Simulation summary

Crystal, Symmetry, Case, observed, Theory, Computed minimum direct band gap [eV]
Rb2SeCl6, "Fm-3m, no. 225", -, -, DFT-HSE06, 3.483
tetragonal VLaO4, -, uniaxially strained by +3% along [001], -, DFT-PBEsol, 2.956
Al2GaSb3, "P3m1, no. 156", P = 6 GPa, -, evGW0@r2SCAN, 1.826
Au3PSe4, Pmn21, -, -, DFT (LDA), 0.476
Li5PS, "P4/mmm, no. 123", -, -, DD-RSH-CAM, 3.242
CdRbCl3, "P63/mmc, no. 194", "+1.5% biaxial strain in (10-10), no Poisson relaxation", -, ωB97X, 9.613
AlInN2, "R-3m, no. 166", ε_biax = +2.4% in the (0001) plane, "Al0.5In0.5N (alloy, wurtzite, P63mc): optical gap = 2.56 eV (film, sputtered on sapphire, degenerate n-type 10^20-10^21 cm-3, Burstein-Moss shifted)", DSH, 3.028
Zn2MgS3, "I-4m2, no. 119", -, -, DFT-HSE06, 3.677
MgAl2O4 spinel, Fd-3m, -2.4% biaxial strain in the (111) plane, -, SCAN0, 8.668
BeCd2SeTe2, "P3m1, no. 156", -, -, HSE12, 1.730
BaSr2Zn3O6, C2, -, -, DD-r2SCANH, 5.013
TiSiC2, "P-4m2, no. 115", uniaxially strained by +1% along [001], -, evGW0@r2SCAN, 0.934
Cs2Al2P2S, C2/m, -, -, DFT-PBEsol, 1.981
ZrSrSi2O7, "Cmcm, no. 63", -, -, DFT-HSE06, 6.508
Tl2RbKO2, "Cm, no. 8", -, -, DFT-HSE06, 2.557
Cd2Hg2MgS5, "Imm2, no. 44", -, -, DFT-HSE06, 1.532